DFT results

Task: estimate the MACE-MPA-0 (machine-learned potential) result for Sn$_4$MgSe$_2$Te$_3$ in No. 160 (remark: without LO-TO splitting).
Answer: top zone-centre optical mode 189 cm⁻¹

Q: What does r2SCAN give for Na2HgS2 in I4/mmm (on the lattice of Na2HgSe2) (remark: without LO-TO splitting)?
A: The top zone-centre optical mode is 350 cm⁻¹.

Q: What does SevenNet-0 (machine-learned potential) give for Hf2V3Co in R-3m (remark: without LO-TO splitting)?
A: The top zone-centre optical mode is 245 cm⁻¹.

Task: estimate the PET-MAD-S 1.6 (machine-learned potential) result for TaGeP in P4/nmm (remark: without LO-TO splitting).
Answer: top zone-centre optical mode 342 cm⁻¹